Computed values

Calculations on a (11-20) film of Mn2ZnC (about 8 Å thick (on the ordered crystal's own axes)) with PBEsol yield a calculated band gap of 0.00 eV.
Calculations on a Si substitutional on Al (Si_Al) (next to 1 Ni and 7 Ru) in Ru6NiAl7 (space group R-3, rhombohedral) (1 in 14) with optB88-vdW (remark: doubtful: it includes the strain energy of another functional's geometry) yield a substitution energy of 0.03 eV.
With HSE06, we obtain for a (001)-oriented TiPdSi surface (space group Pnma, orthorhombic) (14.7 Å film) a calculated band gap of 0.00 eV.
With HSE06, we obtain for a (11-20)-oriented Nb4Rh surface (space group R-3m, rhombohedral) (9.1 Å film) a calculated band gap of 0.00 eV.
With r2SCAN+rVV10, we obtain for Mg4GaSn5 (space group P4/mmm, tetragonal) a volume of 23.1 Å³ per atom.
Calculations on a neutral Cs vacancy defect (Vac_Cs) in Cs2NaAsBr6 (space group Fm-3m, cubic) (30-atom cell, from the pure elements) with r2SCAN yield a formation energy of 5.35 eV.
With vdW-DF3-opt2, we obtain for the (10-10) surface of CaCuSn (space group P-62m) (12.7 Å film) (remark: doubtful: it includes the strain energy of another functional's geometry) a surface energy of 1.02 J/m².
With r2SCAN+rVV10, we obtain for an In substitutional on Al (In_Al) (next to 12 Al) in AuAl7 (space group Fm-3m, cubic) (1 in 56) (remark: doubtful) a density of states within about 0.4 eV of the Fermi level of 0.340 states/eV per atom.
Calculations on a sheet of SbBO3 (space group P-1) (2 layers) with HSE03 yield a calculated band gap of 4.09 eV.
With r2SCAN, we obtain for a (11-20)-oriented Ba2MgSn6 surface (space group P-3m1, trigonal) (13.9 Å film) a mean distance to the nearest neighbour of 3.096 Å, a distance between the film's outermost nuclei of 13.28 Å and a shortest distance between two atoms of 2.942 Å.
Calculations on a neutral Sn interstitial in Sr2Pd3InSn4 (space group P-4m2) (30-atom cell, from the pure elements) with r2SCAN (remark: doubtful) yield a formation energy of 1.13 eV.
Calculations on ytterbium niobate (YbNbO4) (space group I4_1/amd, tetragonal) with MACE-MPA-0 (machine-learned potential) yield a volume of 15.5 Å³ per atom.
With PBEsol, we obtain for a S substitutional on P (S_P) (site 3 of 3) in In7P6As (space group Imm2, orthorhombic) (1 in 12) (remark: doubtful) a substitution energy of -0.01 eV.
With PET-OMat-S (machine-learned potential), we obtain for La2PAs (space group R-3m) a formation energy of -1.57 eV per atom.
Calculations on a neutral Ba vacancy defect (Vac_Ba) in K2BaThS4 (space group P2/m, monoclinic) (32-atom cell, from the pure elements) with PBEsol yield a formation energy of 7.44 eV.
With PBEsol, we obtain for an Y substitutional on Sn (Y_Sn) in Cr3Si-type Mo3Sn (1 in 8) a substitution energy of 2.10 eV.
With r2SCAN+D3(BJ)-ATM, we obtain for InAl3BAs5 (space group R3m, rhombohedral) a calculated band gap of 0.00 eV.
Calculations on a neutral Te vacancy (site 1 of 3) in Mo2V2S5Te3 (space group P3m1) (36-atom cell) with HSE06 yield a density of states within about 0.4 eV of the Fermi level of 0.194 states/eV per atom, a spin polarisation near the Fermi level of 15.81 %, a net spin moment of the cell of 6.139 μB and a largest spin moment on one atom of 1.268 μB.
With SevenNet-0 (machine-learned potential), we obtain for a (100)-oriented AcHO2 surface (space group P2_1/m, monoclinic) (4.3 Å film) a surface energy of 0.44 J/m².
With r2SCAN+rVV10, we obtain for a Rh substitutional on Sb (Rh_Sb) (site 1 of 2) in GST124 (GeSb2Te4) (space group R3m, rhombohedral) (1 in 8) a lattice constant a of 4.198 Å, a lattice constant c of 42.35 Å, a mean distance from the doped site to its 6 nearest neighbours of 2.744 Å and a change in volume per atom of -2.647 %.
As measured, V (Im-3m) has a band gap of 0 eV (a metal, no gap). Calculations on bcc vanadium with PBEsol+DMFT yield a calculated band gap of 0.00 eV.
With PBEsol, we obtain for the (11-20) surface of Y2PtTe (space group R3m) (10.3 Å film) a work function of 3.43 eV.
Calculations on a neutral C interstitial defect (C_i) in Hf2IrAl8 (space group P4/mmm, tetragonal) (33-atom cell) with PBEsol yield a density of states within about 0.4 eV of the Fermi level of 0.373 states/eV per atom.
Calculations on a neutral O vacancy defect (Va_O) (site 2 of 2) in perovskite ScVO3 (40-atom cell) with PBEsol yield a net spin moment of the cell of 16 μB and a largest spin moment on one atom of 1.519 μB.
With r2SCAN, we obtain for a (110) film of W2IrRh (about 8 Å thick) a work function of 4.79 eV.
With HSE06, we obtain for a neutral O vacancy (site 3 of 4) in Rb4CuSi2O7 (space group P-1) (28-atom cell) a calculated widest gap near the Fermi level of 2.047 eV, a calculated gap between filled and empty levels of 2.047 eV, a net spin moment of the cell of 2 μB and a largest spin moment on one atom of 0.693 μB.
Calculations on P substituting for S (site 2 of 3) in a sheet of Sn2S3Te (1 in 18) with r2SCAN+SOC (remark: doubtful) yield a work function of 5.35 eV.
With PBEsol, we obtain for ScZrRuIr (space group F-43m, cubic) a lowest optical phonon at the zone centre (negative if imaginary) of 163.0 cm⁻¹.
With r2SCAN+SOC, we obtain for an Y substitutional on La (Y_La) in La2PdCu3As4 (space group P-4m2, tetragonal) (1 in 8) a density of states within about 0.4 eV of the Fermi level of 0.285 states/eV per atom.
Calculations on a Se substitutional on As (Se_As) in chalcopyrite cadmium silicon arsenide (1 in 16) with WC (remark: doubtful: it includes the strain energy of another functional's geometry) yield a substitution energy of 0.35 eV.
Calculations on a (110)-oriented Ti3Nb2C2N3 surface (space group I4/mmm, tetragonal) (8.6 Å film) with PBEsol yield a surface energy of 1.59 J/m².
Calculations on a neutral H interstitial defect (H_i) in Ti2Hf3C3N2 (space group R3m, rhombohedral) (40-atom cell, from the pure elements) with r2SCAN yield a formation energy of 1.42 eV.